At the r²SCAN level, Mn substituting for Mo at the coincidence interface of tetragonal MoSi2(110) with O-terminated α-quartz SiO2(0001) (substituting for Mo 1.3 Å from the interface plane, one solute atom per 1.59 nm², matched at 9:7 surface cells, rotated by 19°, SiO2 strained by 4.4% and 4%) (remark: not checked against measurements; an idealized interface, with no sites tried inside the SiO2; the partner has distorted) shows an impurity segregation energy with respect to a substitutional lattice site in bulk MoSi2 (negative if bound) of -2.01 eV.

At the optB88-vdW on rev-vdW-DF2 geometries level, an ordered monolayer of the alcohol C4H10O (R-OH → RO* + H*, R = butyl, H* on a surface anion) on pristine m-ZrO2(-111) (2.25 molecules/nm², 1 per cell) (remark: this kind of calculation missed its lab check; such changes were mostly too negative) shows a ΔWF upon coating (vacuum-level offset, band bending not included) of -0.80 eV.

At the HSE06 on r2SCAN+rVV10 geometries level, monoclinic P21/c HfO2 with 6.25% cation-site Ba doping and 3.12% of O sites vacant for charge compensation (epitaxial constraint: polar phase (001), biaxial strain 0%, orientation of lowest energy for this phase, 1 SQS, Hf30Ba2O62) (remark: not checked against measurements) shows an energy relative to the polar o-phase (Pca2_1) film of 2.6 meV per formula unit.

According to r²SCAN, interstitial Cu at the As core of the perfect 60° dislocation in GaAs (space group F-43m) (Burgers vector 1/2⟨110⟩, line along ⟨110⟩, glide plane (111), core structure: glide set, with a 5/7 ring and a single period, one defect per 16.0 Å of line) (remark: this method missed its lab check in Si; includes the potential of a charged line, which depends on the cell) has an Eb to the dislocation (q = +1, Eb > 0 attractive) of 1.33 eV.

According to HSE06, the N_O–H_i pair in B4 zinc oxide (μ_tot(q = +1) = 1 μB, μ_tot(q = 0) = 0 μB, q = +1 in a metastable atomic configuration) (remark: such energies were too low in their lab check) has a vertical transition energy for radiative electron capture, initial charge state +1 of 1.33 eV and a vertical photoionisation energy for hole release from charge state +1 of 1.21 eV.

According to ωB97M-V/SMD//B3LYP-D4, the aqueous cleavage of the Si-C bond of Si(OH)3-CH2SiH3 (a cluster model of SiC or SiCO) by HF (6 further explicit waters, etchant at 1 mol/L, dissociative path) (remark: this method missed its lab check; the change with temperature is unreliable) has a maximum Gibbs energy rise from the reactants or any minimum to a later transition state at 80 °C of 171.0 kJ/mol and a log10 of the reaction rate per bond in 1/s from the Eyring equation at 80 °C with 1 M etchant of -12.4.

At the rev-vdW-DF2 level, the midway stacking between AbC AbC and AbC BcA of parallel MgBr2 on SnSe2 (atomic planes listed from the bottom, A/B/C for anions, layers strained to share one in-plane unit cell) (remark: not checked against measurements) shows an electrostatic potential jump from the vacuum below to the vacuum above of 125.6 mV.

At the rev-vdW-DF2 level, the reaction Ni(acac)2* → Ni(acac)* + acac* on Al-terminated NiAl(100) (acac: acetylacetonate) (remark: this method missed its lab check) shows an Ea from the adsorbed reactant of 0.35 eV and a saddle-point energy with respect to the gaseous reactant of -6.34 eV.